formula, space group, theory, ρλ product along the least favorable axis [×10⁻¹⁶ Ω m²]
BaAu2Al2, C2/c, r²SCAN, 33.1
Mg3RhGa, Pmmn, r²SCAN, 13.9
GdY3Au4, Pm, r²SCAN, 30.6
Sc4Co4Ga, C2/m, r²SCAN, 38.6